Crystal & Space group & Case & Functional & Remark & Result \\
\hline
Pd$_2$InO$_4$ & C2/c & zinc-for-indium substitution (ZnIn), 1 in 4 & DFT-PBEsol & - & substitution energy 1.92 eV \\
BaCu2Se2 & Pnma & (001) surface, 10.6 Å film & HSE12s & - & ionization potential 3.49 eV \\
Ta2W3 & P4/mmm & (110) surface, 9.0 Å film & DFT-PBEsol & - & work function 4.79 eV \\
orthorhombic NbWTi2O8 & No. 35 & neutral V_O center (site 4 of 4), 24-atom cell & hybrid DFT (HSE06) & - & density of states within about 0.4 eV of the Fermi level 0.261 states/eV per atom \\
RbBaBr$_3$(100) surface & Pmmn & 12.2 Å film & hybrid DFT (HSE06) & - & ionization potential 6.25 eV \\
gamma-CsPbI3 & Pnma & (010) surface, 9.5 Å film & DFT (LDA) & doubtful: it includes the strain energy of another functional's geometry & surface energy 0.21 J/m² \\
Hf$_3$Rh$_2$In$_3$ & P31m & tin-for-indium substitution (SnIn), 1 in 18 & SCAN+rVV10 & doubtful: it includes the strain energy of another functional's geometry & substitution energy -0.13 eV \\
Ba3Al2Sn2 & Immm & (100) surface, 11.4 Å film & r2SCAN+SOC & - & calculated band gap 0.00 eV \\